optB88-vdW//rev-vdW-DF2 gives the reaction [CH3][N]1[Si]2[N]([CH3])[C]12[CH3]* → cyclo[C(CH3)(NCH3)N(CH3)Si]* on Ru(10-11) (remark: the same calculation in rev-vdW-DF2 missed its lab check; a bond is so stretched that an adsorbate may be little more than its pieces; further bonds break past the saddle) an E_a from the adsorbed reactant of 0.18 eV.
RPBE//rev-vdW-DF2 gives the reaction CCHC* → CHC* + C* on Si/Ti-terminated C54-TiSi2(131) (axes a < b < c) (remark: the barrier may be too low, as DFT didn't follow the whole path) an E_a from the adsorbed reactant of 1.59 eV.